DFT results

We ran r2SCAN meta-GGA on tetragonal IrZnGa2 (space group P4_2nm, no. 102) and found that its formation energy from the elements is -0.41 eV/atom.
When orthorhombic ordered W0.5Mo0.5O2 (space group Cmmm, no. 65) is calculated with r2SCAN+U (remark: without scattering by spins), the BTE-calculated LTC along the a axis at 300 K using r2SCAN+U is 25.72 W/(m·K), the κ_lat,b (300 K, BTE, r²SCAN+U) is 27.41 W/(m·K), the κph ∥ c (300 K, BTE, r2SCAN with Hubbard U) is 66.48 W/(m·K), the r2SCAN+U Boltzmann-transport lattice thermal conductivity κl along the highest-κ direction at 300 K is 66.48 W/(m·K) and the average lattice thermal conductivity of the isotopically pure crystal at 300 K (BTE, r2SCAN+U) is 41.15 W/(m·K).
When BaNb3O6 (space group P-62m) (spin-orbit: if heavy) is calculated with linear response in r2SCAN, the r2SCAN electron-phonon coupling constant λ including any spin-orbit correction is 0.26.
When orthorhombic Cu2CdSiS4 (space group Pmn2_1, no. 31) is calculated with r2SCAN meta-GGA, the modulus of elasticity in shear is 31 GPa and the modulus of elasticity in tension is 82 GPa.
We ran r2SCAN+U on tetragonal CaCu7O8 (space group P4_2/m, no. 84) and found that its theoretical density is 6.10 g/cc and its signed distance to the hull of all other phases (positive above) is 55 meV/atom.
We ran r2SCAN meta-GGA on the (102) surface of orthorhombic Fe2CoNi (space group Pmmm, no. 47) and found that its surface energy γ is 2.14 J/m^2.
When monoclinic TaSbO5 (space group Cc, no. 9) (temperature: 300) is calculated with Boltzmann equation in PET-MAD, on a structure that the potential relaxed and DFT didn't, the coherence (tunnelling) conductivity normalised to total κL at 300 K (BTE, MLIP force constants) is 2.00 %, the four-phonon scattering fraction for heat-carrying phonons at 300 K (BTE, MLIP) is 3.0 %, the mean free path above which phonons carry half of the heat at 300 K (Boltzmann transport, machine-learned potential) is 67.3 nm, the a-axis lattice thermal conductivity at 300 K (BTE, machine-learned potential) is 10.99 W/(m·K), the lattice contribution to the thermal conductivity along b at 300 K (Boltzmann transport, ML interatomic potential) is 13.04 W/(m·K) and the c-axis phonon thermal conductivity κph at T = 300 K (Boltzmann transport equation, MLFF) is 17.24 W/(m·K).
When Rb3C6F2 (space group P-3m1) is calculated with r2SCAN meta-GGA, the modulus of elasticity in shear is 43 GPa and the modulus of elasticity in tension is 106 GPa.
We ran r2SCAN meta-GGA on the (10-2) surface of distorted rutile MoO2 and found that its surface energy γ is 1.77 J/m^2.
When orthorhombic TlBiS4 (space group Pcca, no. 54) is calculated with r2SCAN+rVV10, the formation energy from the elements is -0.30 eV/atom.
We ran r2SCAN+U on PbMoO4 (space group P21/c) (temperature: 300) and found that its r2SCAN+U Boltzmann-transport lattice thermal conductivity κl along the highest-κ direction at 300 K is 0.86 W/(m·K), its average lattice thermal conductivity of the isotopically pure crystal at 300 K (BTE, r2SCAN+U) is 0.71 W/(m·K), its r2SCAN+U BTE 4ph share of heat-carrying phonon scattering at T = 300 K is 19.5 %, its phonon mean free path at 50% cumulative lattice thermal conductivity at 300 K (BTE, r2SCAN+U) is 0.9 nm, its BTE-calculated LTC along the a axis at 300 K using r2SCAN+U is 0.54 W/(m·K) and its κ_lat,b (300 K, BTE, r²SCAN+U) is 0.86 W/(m·K). Experimentally, PbMoO4 (scheelite, I41/a) has a thermal conductivity of 1.5 W/(m K) (single crystal, 298 K).
When the (10-10) surface of trigonal ordered Ga0.5Al0.5N (space group P3m1, no. 156) is calculated with r2SCAN meta-GGA, the surface energy γ is 2.12 J/m^2.
When rhombohedral Al2WCN2 (space group R3m, no. 160) is calculated with r2SCAN meta-GGA, the volume per atom is 10.6 A^3/atom.
When cubic RaPo (space group Pm-3m, no. 221) is calculated with DFT (PBEsol), the formation energy from the elements is -1.35 eV/atom.
When triclinic BaGeSe2 (space group P1, no. 1) is calculated with r2SCAN+rVV10, the theoretical density is 5.24 g/cc and the E_coh per atom is 4.21 eV/atom.
We ran r2SCAN+U on orthorhombic TiWO4 (space group Cmmm, no. 65) and found that its highest magnetic moment on any atom is 0.87 μ_B, its volume magnetization μ0M is 0.00 T and its ferromagnetic stabilization energy relative to the lowest competing magnetic order is -91 meV per magnetic atom.
When ScMo2 (space group P63/mmc) is calculated with r2SCAN meta-GGA, the formation energy from the elements is 0.04 eV/atom.
We ran r2SCAN meta-GGA on rhombohedral ordered Ga0.5Al0.5BO3 (space group R-3, no. 148) and found that its formation energy from the elements is -2.65 eV/atom.
When rhombohedral HgTiO3 (space group R-3, no. 148) is calculated with TASK, the theoretical TASK lowest direct band gap minus fundamental band gap is 0.04 eV.
We ran r2SCAN+DMFT at 600 K with a fixed double counting, paramagnetic on orthorhombic La2Cu2O5 (space group Pnma, no. 62) (double counting: fixed, kelvin: 600) and found that its DMFT bandgap Eg in the PM phase is 0.0 eV, its largest dynamically screened local magnetic moment along a single axis in the paramagnetic phase (DMFT) is 0.51 μ_B and its maximum instantaneous local moment along a single axis (DMFT) is 0.86 μ_B.
When tetragonal Li21Cr6Mn2Si16H2F17 (space group I4/mmm, no. 139) is calculated with r2SCAN meta-GGA, the highest magnetic moment on any atom is 0.79 μ_B, the volume magnetization μ0M is 0.00 T, the magnitude of the spin polarisation of the Fermi-level density of states is 0.00 % and the ferromagnetic stabilization energy relative to the lowest competing magnetic order is -181 meV per magnetic atom.
We ran r2SCAN+rVV10 on KNaSn2Sb2 (space group P3m1) and found that its bulk elastic modulus is 26 GPa.
When BeCo2O4 (space group Fd-3m) (temperature: 300, mass of: Be, mass: 24.3) is calculated with Boltzmann equation in the hybrid HSE06, with Be's mass set to 24.3, the average lattice thermal conductivity at 300 K from the Boltzmann transport equation (HSE06, mass of one element changed) is 64.23 W/(m·K), the κL along the highest-κL direction with one element's mass modified (BTE, HSE06, 300 K) is 64.23 W/(m·K), the lattice thermal conductivity along the least conductive direction at 300 K (BTE, HSE06, atomic mass of one element changed) is 64.23 W/(m·K), the ratio of maximum to minimum directional lattice thermal conductivity at 300 K from the Boltzmann transport equation with HSE06 and a modified atomic mass for one element is 1.00, the mean lattice thermal conductivity κl at 300 K from HSE06 Boltzmann transport, with all elements monoisotopic and one assigned a different mass is 64.29 W/(m·K) and the average fractional linewidth Γ/ω at T = 300 K from the HSE06 phonon BTE with a fictitious mass for one atomic species is 0.60 %.
When the (201) surface of cubic CsRbTlAsTe3 (space group P2_13, no. 198) is calculated with r2SCAN+rVV10, the surface energy γ is 0.28 J/m^2.